Simulation summary

PdAu4Ag3 in I4/mmm, (100) surface, 6.1 Å film by HSE06 => calculated bandgap energy 0.00 eV
tetragonal Ag5ZnSb in P4/mmm by PBEsol => lattice constant a 4.026 Å, length of lattice vector c 8.027 Å